Calculated properties

Compound	System	Method	Remark	Result
Si0.5Ge0.5(100)(2×1) with one Cl per dimer atom	etch step (*Ge)(*Si)SiCl2 → the surface without it + SiCl2(g) (SiCl2 leaving; once the site has reacted with 1 Cl2), 1.22 nm^2 surface supercell	HSE06-D3(BJ)//r²SCAN+rVV10 with a ωB97M-V cluster correction	r2SCAN+rVV10 missed its lab check on barriers; a lower path may exist; includes the strain of a crowded layer; no saddle was found; one random arrangement of the alloy	ΔE‡ 1.98 eV; overall barrier height with desorption, max(E_j − E_i) for state j after state i 1.98 eV
the reaction MoO2Cl* → MoO2* + Cl* on Si-terminated tetragonal MoSi2(112)	-	optB88-vdW//rev-vdW-DF2	the same calculation in rev-vdW-DF2 missed its lab check; the surface itself rearranges	transition-state energy relative to the adsorbed reactant 0.36 eV
oxygen-deficient ferroelectric o-phase Hf0.25Zr0.75O2 (Pca2_1), uncompensated, O-site vacancy fraction 6.25%	stress-free, single Zr24Hf8O60 special quasirandom structure, collective polarization reversal through the Pbcm intermediate with oxygen crossing the cation planes	LDA	the same calculation in r2SCAN+rVV10 missed its lab check; real films switch at far lower fields	ideal coercive field from the steepest point of the switching energy profile, forward 11.7 MV/cm; E_c (intrinsic, max. path slope, backward) 10.7 MV/cm
180° ferroelectric domain wall lying in the (21-30) plane of wurtzite GaP	IDB* with kinks 2.5 u.c. apart, migration step = shift of the existing kinks, +3% biaxial strain ⊥ c	LDA on r²SCAN+rVV10 geometries	not checked against measurements	domain wall energy 232.1 mJ/m²; DW migration barrier (whole wall, one step) 167.6 mJ/m²